Computed values

Task: estimate the r²SCAN+rVV10 result for the reaction O-H* + MoCl5 → O-MoCl4* + HCl at a full inhibitor layer of HCOOH (bound by HCOOH + OH* → CHO2* + H2O; 4.5 per nm²) on amorphous Al2O3 surface bearing 7.2 OH groups per nm² (1.11 nm² supercell) (remark: an unconfirmed saddle; one patch of a glass that a learned potential made; other bonds change too; the slab has a lower form).
Answer: r‡(H–Cl) for the reacting atoms 1.33 Å, r‡(Mo–O) for the reacting atoms 1.90 Å, r‡(O–H) for the reacting atoms 1.62 Å and r‡(Mo–Cl) for the reacting atoms 3.90 Å